We ran HSE06 on AgZn2InS4 (space group I-4, No. 82) (remark: without LO-TO splitting) and found that its highest-frequency Γ mode without LO–TO splitting is 322 1/cm.
When tetragonal hafnium tetrafluoride is calculated with r²SCAN0 (remark: without LO-TO splitting), the highest-frequency Γ mode without LO–TO splitting is 657 1/cm.
When CsErTe2 (space group P63/mmc, No. 194) is calculated with HSEsol (remark: without LO-TO splitting), the highest-frequency Γ mode without LO–TO splitting is 161 1/cm.
When tristrontium tungstate (Sr3WO6) (space group P21/c, No. 14) is calculated with r²SCANh (remark: without LO-TO splitting), the highest-frequency Γ mode without LO–TO splitting is 815 1/cm.